First-principles data

According to DFT (r2SCAN), CsNH2SO3 (cesium sulfamate) [Pnma, #62] (remark: has imaginary modes) has a low-frequency dielectric constant of 6.2. At the DFT (r2SCAN) level, Mg3WO6 [P21/c, #14] shows a nearest-neighbour W–O distance of 1.90 angstrom and a nearest-neighbour Mg–O distance of 2.00 angstrom. According to DFT (r2SCAN), AgTaO2F2 [P21/m, #11] (remark: without LO-TO splitting) has a maximum zone-center phonon frequency (no LO-TO splitting) of 900 cm-1. According to DFT (r2SCAN), NaGeSbO5 [C2/c, #15] has a Sb a-axis RMS displacement at 298 K of 0.061 angstrom, a root-mean-square displacement of antimony atoms along b at 298 K of 0.058 angstrom, a √⟨u_c²⟩ of Sb at 298 K of 0.056 angstrom, an O a-axis RMS displacement at 298 K of 0.084 angstrom, a root-mean-square displacement of oxygen atoms along b at 298 K of 0.084 angstrom and a √⟨u_c²⟩ of O at 298 K of 0.090 angstrom.